Computed values

C at the Si site near the SiO₂/polar 4H-SiC interfaces, model no. 3, 4H-SiC(0001) Si face against SiO₂, interface 1, 3.2 Å into the 4H-SiC, 4 C nearest neighbours by TASK (remark: one site in one model; the same calculation in HSE06 missed its lab check) => transition level above valence band of 4H-SiC (0/-1) 2.46 eV
oxidation of the Ge-Ge bond in the Ge(OH)₃-GeH₃ cluster (a model for germanium) by CH3C(O)OOH in the presence of HF in aqueous medium, 3 additional explicit water molecules, 1 M preassociated etchant, stepwise oxidation by PBE0-D3(BJ)/SMD//B3LYP-D4 (remark: this method missed its lab check) => Gibbs energy of the reactant complex relative to the separated reactants (25 °C) 11.5 kJ/mol, Gibbs energy of the first transition state relative to the separated reactants (Ge-F forms, 25 °C) 52.6 kJ/mol, Gibbs energy of the first intermediate relative to the separated reactants (adduct, 25 °C) 15.9 kJ/mol, Gibbs energy of the second transition state relative to the separated reactants (3 H transfers, 25 °C) 61.1 kJ/mol, Gibbs energy of the second intermediate relative to the separated reactants (adduct, 25 °C) 56.0 kJ/mol, Gibbs energy of the third transition state relative to the separated reactants (Ge-O forms, 25 °C) 87.0 kJ/mol
amorphous gallium zinc oxide with an atomic Ga:Zn ratio of 5:1, Ga atom (bonded to 4 O; 3.80 Å from the defect) at an O vacancy (charge 0; the missing O was bonded to 3 Ga; nearest metals Ga at 1.3 Å, Ga at 1.4 Å, Ga at 3.0 Å, Ga at 3.2 Å and Ga at 3.5 Å) by DFT-r2SCAN (remark: not checked against measurements; a learned potential made the glass; includes a lasting rearrangement of the glass; with the core hole its sign may differ) => initial-state Ga 1s binding-energy shift (relative to its element's mean in the defect-free film) -0.18 eV, initial-state Ga 1s binding-energy shift (relative to the same atom without the defect) -0.53 eV
O-vacancy complex with 2 N in place of 2 neighboring O, near the interface between amorphous La₂O₃ and the amorphous SiO₂ beneath it, z = 0.5 Å into amorphous La₂O₃, with z = 0 at interface 1 by DFT-r2SCAN (remark: one site in one model; involves a charge at which the stack's own anions bond to each other; the same calculation in HSE06 missed its lab check) => transition level above valence band of amorphous La2O3 (+2/0) 0.60 eV
Cr(CO)₄⁻ formation through loss of neutral H₂O in DEA to gaseous Cr(CO)₄(OH₂) by ωB97M-V//ωB97X-D3(BJ) (remark: not checked against measurements) => thermochemical threshold energy at 0 K -0.53 eV
zinc blende ZnS, germanium incorporated on the sulfur sublattice (GeS) by DFT-r2SCAN (remark: this charge state isn't settled) => distance from the Ge atom to its nearest neighbour, S (charge +4) 2.42 Å, displacement of the Ge atom from the lattice site (charge +4) 1.83 Å, distance from the Ge atom to its nearest neighbour, Zn (charge -1) 2.30 Å, displacement of the Ge atom from the lattice site (charge -1) 0.08 Å, distance from the Ge atom to its nearest neighbour, Zn (charge -2) 2.27 Å, displacement of the Ge atom from the lattice site (charge -2) 0.05 Å
Si(110) surface with each topmost Si atom bonded to one H atom, etch step (*Si)(*SiH)2Si• + ClF3(g) → (*Si)(*SiH)2SiF + ClF2(g) (the dangling bond taking F from ClF3), simulation cell of 1.25 nm² by HSE06-D3(BJ)//r2SCAN+rVV10 with a ωB97M-V cluster correction (remark: r2SCAN+rVV10 missed its lab check on barriers; a structure isn't fully relaxed; no saddle was found; other bonds change too; semilocal DFT tends to lower or remove radicals' barriers) => overall barrier (largest rise from any state to a later one, desorption included) 3.03 eV
amorphous mixed oxide of indium, gallium and zinc in the atomic proportions 1:2:1, O atom (bonded to 2 Ga and 1 Zn; to 3 Ga without the defect; 2.60 Å from the defect) at an O vacancy with one H 2.4 Å away (charge -1; as H on metal; the missing O was bonded to 3 Ga; the metals nearest to the vacant site are Ga at 1.4 Å, Zn at 2.0 Å, Ga at 2.3 Å, Zn at 3.0 Å and Ga at 3.2 Å) by DFT-r2SCAN (remark: such values missed their lab check; a learned potential made the glass; metals trap two of the electrons, and in HSE06 such forms are almost never as stable as charge +1) => quadrupole coupling C_Q of ¹⁷O 4.42 MHz, field-gradient asymmetry η 0.19
gaseous GeCl(OH)2, name: chlorodihydroxogermanium by binary-encounter-Bethe (BEB) theory on G0W0 levels//ωB97X-D3(BJ) (remark: not checked against measurements) => total electron-impact ionization cross section at 10 eV 0.0418 Å², total electron-impact ionization cross section at 12 eV 0.199 Å², total electron-impact ionization cross section at 15 eV 1.30 Å², total electron-impact ionization cross section at 20 eV 3.56 Å², total electron-impact ionization cross section at 30 eV 6.85 Å², total electron-impact ionization cross section at 50 eV 9.70 Å²
amorphous mixed oxide of indium, gallium and zinc in the atomic proportions 1:3:6, O atom (bonded to 1 In, 1 Ga and 1 Zn at 1.81 to 2.07 Å), quenched structure 7, no defects by DFT-r2SCAN (remark: such values missed their lab check; a learned potential made the glass) => quadrupole coupling C_Q of ¹⁷O 5.49 MHz, field-gradient asymmetry η 0.27
amorphous mixed oxide of indium, gallium and zinc in the atomic proportions 3:1:2, In atom (bonded to 6 O; 3.92 Å from the defect) (the higher in coupling of 2 such) at interstitial H (charge -1; as H on metal; nearest metals Zn at 1.7 Å, In at 1.9 Å, In at 2.2 Å, In at 2.8 Å and In at 3.2 Å) by LAK on r2SCAN geometries (remark: such values missed their lab check, which had only other elements; a learned potential made the glass; usually not the lowest form at this charge) => quadrupole coupling C_Q of ¹¹⁵In 157 MHz
Σ5 (310)[001] symmetric tilt grain-boundary diffusion of interstitial B in CsCl-type RuAl by DFT-PBEsol (remark: not checked against measurements) => segregation energy from the same defect in bulk RuAl (negative if bound) -1.41 eV
3C-SiC, silver incorporated on the silicon sublattice (AgSi), neutral charge state, spin magnetic moment 3 μB by PBEsol (partly with r2SCAN force constants) + T-matrix (remark: not checked against measurements; leaves out scattering by the defect's spin or reorientation; from a small supercell, whose images affect the defect strongly) => lowest resonant phonon-scattering frequency (sharp or broad, from the scattering phase shifts) 3.7 THz
ordered Hf₀.₅Zr₀.₅O₂ in Pc, complex formed by yttrium incorporated on the zirconium sublattice and lanthanum incorporated on the zirconium sublattice (YZr–LaZr), polar orthorhombic phase, Hf and Zr in alternate (001) planes, charge -1, spin 1/2, about C1 symmetry, nucleus: Hf with 7 O at 2.03 to 2.29 Å, 4.04 Å from the atom with the most spin by PBEsol on HSE06 geometries (remark: this charge is never the stable one) => net spin on the atom (in its Voronoi cell) 0.008 electrons
alpha-quartz SiO₂ in P3₂21, complex formed by phosphorus incorporated on the silicon sublattice and magnesium incorporated on the silicon sublattice (PSi–MgSi), total spin moment of 1 μB in the +2 charge state and 0 μB in the +1 charge state by DFT-HSE06 (remark: it has rearranged away from the named sites) => transition level above valence band (+2/+1) 0.63 eV, transition level below conduction band (+2/+1) 7.19 eV
O4 Sn1 Zn2 in P4₁22, zirconium incorporated on the zinc sublattice (ZrZn), lattice site of multiplicity 4 and Wyckoff letter a, bonded to 6 O, bond lengths averaging 2.13 Å by r2SCAN with HSE06 band edges (remark: a further charge may be stable) => highest stable charge 2 e, lowest stable charge 0.00 e
clean NiSi(010) surface (indexed in Pnma with b as the shortest axis), surface Si atom (bonded to 4 Ni and Si, and to Cl of the adsorbate; 0.1 Å above the adsorbate-free surface's top heavy atom; one of 2 alike) beside reacted WCl5 (split into Cl4W (on Ni and Si) and Cl (on Si)), coverage 0.89 × 10¹⁴ cm⁻² by r2SCAN ΔSCF on r2SCAN+rVV10 geometries (remark: its lab check passed, but had no case like this; the thin slab distorts; the surface is metastable, as it has a lower form; other products may be lower) => core-level Si 2p3/2 binding energy (from the Fermi level, calibrated to one measured line) 99.82 eV, core-level Si 2p3/2 binding-energy shift (relative to the substrate's own line) 0.26 eV, initial-state part of the Si 2p3/2 shift (relative to the substrate's own line) 0.16 eV, final-state (screening) part of the Si 2p3/2 shift (relative to the substrate's own line) 0.10 eV
amorphous gallium zinc oxide with an atomic Ga:Zn ratio of 2:1, O atom (bonded to 2 Ga and 1 Zn; 3.82 Å from the defect) at interstitial H (charge +1; as a hydroxyl; nearest metals Ga at 2.4 Å, Zn at 2.5 Å, Zn at 2.6 Å, Ga at 2.7 Å and Ga at 3.0 Å) by LAK on r2SCAN geometries (remark: such values missed their lab check; a learned potential made the glass; includes a lasting rearrangement of the glass) => quadrupole coupling C_Q of ¹⁷O 4.51 MHz
(CH₃)₃CNH₂* → CH₃C(CH₂)(CH₃)NH₂* + H* on EtCp-precovered Mo(110) (2.3 EtCp/nm²), in-plane cell area 1.75 nm² by harmonic transition-state theory on rev-vdW-DF2 (remark: this method missed its lab check on clean surfaces' barriers; any barrier to entering the layer is left out; may be too fast, as any rise to the separated fragments isn't counted) => log10 of the reaction probability per collision from the gas (300 °C, if the layer doesn't block it) -5.0
Si0.5Ge0.5(100)-(2×1), with one H on each dimer atom, then modified (added HCl: 2.4 per nm²), recoil ejection of GeH2 from the surface, kick along the outward normal to the group GeH2 as a whole, which has 2 Ge-Si bonds to the surface and whose Ge lies 3.18 Å below the highest atom, 1.22 nm² cell at 0 K by HSE06 on r2SCAN geometries (remark: not checked against measurements) => frozen-atom removal energy (to take neutral GeH2 far away with every atom frozen) 4.60 eV
N(CH₃)₂ ligand dissociation Al(N(CH₃)₂)3* → Al(N(CH₃)₂)2* + N(CH₃)₂* on the Al/Ni-terminated (110) surface of NiAl at a PF₃ precoverage of 3.7 nm⁻², in-plane cell area 1.64 nm² by RPBE//rev-vdW-DF2 (remark: the layer rearranges into a higher form than its reference, and a lower one may exist; the reactant is unbound in this method, so this means little) => activation barrier from the adsorbed reactant 0.86 eV
tetragonal PbTiO₃ with Ga replacing Ti at a head-to-tail 90° (101) domain wall, q = -1, defect site (0.5, 0.5, 0.5) in the nonpolar parent cell, 89 Å² of wall per defect by LDA on r2SCAN+rVV10 geometries (remark: not checked against measurements; the periodic cell distorts the wall's potential step; uncorrected for its images' field, which can attract the wall) => binding energy to the wall (positive if they attract) 0.089 eV, size of its energy difference between the two domains 0.003 eV
MgZnO2 (Pmc21) with F on 6.25% of the O sites (2.6×10²¹ cm⁻³), ordered alloy, periodic array of neutral dopants, site beside 2 Mg and 2 Zn, at the undoped r2SCAN lattice, site symmetry m, no spin-orbit coupling by TASK on r2SCAN geometries (remark: not checked against measurements; another form is close in energy, and other methods may prefer it) => Fermi level above the conduction band edge (undoped host with as many electrons in jellium) 1.511 eV
α-Al2O3 in R-3c, C on Al's site next to Zn on Al's site, in its lowest form at each charge by DFT-HSE06 (remark: the supercell may bias an open shell's anisotropy; its two charges lie on unlike sites or axes; not checked against measurements) => transition level above the valence band top at a hydrostatic volume change of -1.5% (+1/0) 1.060 eV, transition level above the valence band top at a hydrostatic volume change of +1.5% (+1/0) 1.115 eV, transition level above the valence band top at -2% biaxial strain in the (001) plane (+1/0) 1.035 eV, transition level above the valence band top at +2% biaxial strain in the (001) plane (+1/0) 0.966 eV, transition level above the valence band top at -1% strain under uniaxial stress along [100] in the most favourable orientation (+1/0) 1.075 eV, transition level above the valence band top at +1% strain under uniaxial stress along [100] in the most favourable orientation (+1/0) 1.062 eV
initially bare β-Si3N4(10-10), then modified (added HF: 0.8 per nm²), recoil ejection of NH from the surface, kick along the outward normal to the group NH as a whole, which has 2 N-Si bonds to the surface and whose N lies 2.06 Å below the highest atom, 1.32 nm² cell at 0 K, one trajectory after a recoil of 9.198 eV by r2SCAN molecular dynamics => gain in potential energy (at 5.15 fs) 2.22 eV, gain in potential energy (at 11.48 fs) 4.81 eV, gain in potential energy (at 21.35 fs) 6.96 eV, gain in potential energy (at 34.05 fs) 7.25 eV, gain in potential energy (at 51.27 fs) 6.94 eV, gain in potential energy (at 71.26 fs) 7.22 eV
diamond-cubic Ge in Fd3̄m, complex formed by a fluorine interstitial and a substitutional silicon impurity (Fᵢ–Si_Ge), at the measured lattice, charge +1, C1 symmetry, local vibrational mode: the highest of 4, shared by the defect's Si and F by RPBE => harmonic wavenumber (64-site cell, one k-point) 601 cm-1
amorphous indium gallium oxide with an atomic In:Ga ratio of 3:1, In atom (bonded to 6 O at 2.07 to 2.37 Å), quenched structure 7, no defects by DFT-r2SCAN (remark: such values missed their lab check, which had only other elements; a learned potential made the glass) => quadrupole coupling C_Q of ¹¹⁵In -196 MHz, field-gradient asymmetry η 0.43
reaction Ir(MeCp)(cod)* + O* → Ir(cyclo[C(CH2)CHCHCHCH])(cod)* + OH* on Ir(111) precovered with 7.4 O per nm², 1.61 nm² cell, cod: 1,5-cyclooctadiene by rev-vdW-DF2 (remark: this method missed its lab check on clean surfaces' barriers; the barrier may be too high, as the path starts above the reactants' lowest state; it binds differently on the clean surface; the clean surface's cell may differ in width) => energy of the transition state less that on the clean surface, both relative to the gas 0.64 eV
splitting of Ru(CH₂CHCH₂)₂* into co-products Ru(CH₂CHCH₂)* and CH₂CHCH₂* on the (0001) face of ruthenium by harmonic transition-state theory on rev-vdW-DF2 (remark: this method missed its lab check on barriers; close to its periodic image, so may depend on the cell's size) => log10 of the forward rate constant in s⁻¹ (200 °C) 8.1, log10 of the forward rate constant in s⁻¹ (300 °C) 9.0, log10 of the forward rate constant in s⁻¹ (400 °C) 9.6, log10 of the backward rate constant in s⁻¹ (300 °C, per site at unit coverages) 7.0
single H atom inserted into amorphous Ti₄₂C₁₇N₄₁, ensemble average over cells, strongest binding site half occupied when equilibrated with ideal H₂ gas by RPBE on rescaled r2SCAN geometries (remark: not checked against measurements; a learned potential made the glass) => log10 of the gas pressure in bar (25 °C) -0.1, log10 of the gas pressure in bar (100 °C) 1.3, log10 of the gas pressure in bar (400 °C) 3.9
otherwise clean (101̄0)-oriented GaN surface, reaction Ga(CH3)3(g) + NH2* → NH(Ga(CH3)2)* + CH4(g) (exchange with a surface group; the two bonds swap partners) at a surface Ga atom, H on an adjacent N, 1.32 nm² surface cell by r2SCAN+rVV10 (remark: the saddle covers only a later part of the step) => Ga-N distance at the transition state (a bond that the reaction forms) 1.96 Å, C-H distance at the transition state (a bond that the reaction forms) 1.28 Å, Ga-C distance at the transition state (a bond that the reaction breaks) 3.86 Å, N-H distance at the transition state (a bond that the reaction breaks) 1.55 Å, lower bound on the transition state's imaginary frequency 898 cm-1
monoclinic ZrO₂, complex formed by a hydrogen interstitial and scandium incorporated on the zirconium sublattice (Hᵢ–Sc_Zr), charge -1, spin 1/2, about C1 symmetry, nucleus: Sc with 7 O at 2.09 to 2.23 Å and 1 H at 2.27 Å, part of the defect, 4.18 Å from the atom with the most spin by PBEsol on HSE06 geometries (remark: transition-metal guests' couplings missed their lab check; this charge is never the stable one) => isotropic ⁴⁵Sc hyperfine coupling a 1.20 MHz, axial ⁴⁵Sc hyperfine coupling b (A∥ = a + 2b) 0.50 MHz